Calculations on the cleavage of the Si-N bond in Si(OH)₃-NHSiH₃ (Si3N4 cluster model) by aqueous HF in the presence of acetic acid (3 more waters included explicitly, 1 mol dm⁻³ etchant with its components already associated, proceeds associatively) with LC-ωPBE-D3(BJ)/SMD//B3LYP-D4 (remark: this method missed its lab check; ωB97M-V's Si-N barriers are far below those from measured etch rates) yield an effective activation Gibbs energy at 25 °C (maximum rise above the lowest preceding minimum, reactants included) of 36.3 kJ/mol and a log10 of the reaction rate per bond in 1/s from the Eyring equation at 25 °C with the preassociated etchant complex at 1 M of 6.4.

Calculations on Si–Si bond scission by HF₂⁻ in water for the silicon model cluster Si(OH)₃–SiH₃ (explicit solvation by 6 further H2O, 1 mol dm⁻³ etchant, associative mechanism as an alternative to the lowest route found) with ωB97M-V/C-PCM//B3LYP-D4 (remark: this method missed its lab check) yield an effective activation Gibbs energy at 25 °C (maximum rise above the lowest preceding minimum, reactants included) of 69.6 kJ/mol.

Calculations on aqueous-phase Sn–O bond scission in the SnO₂ cluster model Sn(OH)₃-OSn(OH)₃ by CH3COOH (3 additional explicit water molecules, 1 M etchant, alternative to the lowest pathway found, incoming group binds to the metal first) with LC-ωPBE-D3(BJ)/SMD//B3LYP-D4 (remark: this method missed its lab check; the metal has fewer neighbors than in many solids, so may react far more easily than its film; the metal may hold too few waters; ωB97M-V's barriers on metals are below measured ones; forms with a further bridge, which can be much lower, were left out) yield an effective activation Gibbs energy at 25 °C (maximum rise above the lowest preceding minimum, reactants included) of 50.6 kJ/mol.

With r2SCAN-D4/SMD//B3LYP-D4, we obtain for the aqueous cleavage of the Si-Cl bond of Si(OSiH3)2(OH)-Cl (a cluster model of SiO2 with leftover Cl) by acid hydrolysis with H3O⁺ (extra explicit waters: 3, etchant: 1 M, mechanism: associative) (remark: this method missed its lab check; probably too high, as the hydronium must stay beside the bond) an effective activation Gibbs energy at 25 °C (maximum rise above the lowest preceding minimum, reactants included) of 65.8 kJ/mol and a log10 of the reaction rate per bond in 1/s from the Eyring equation at 25 °C with 1 M etchant of 1.3.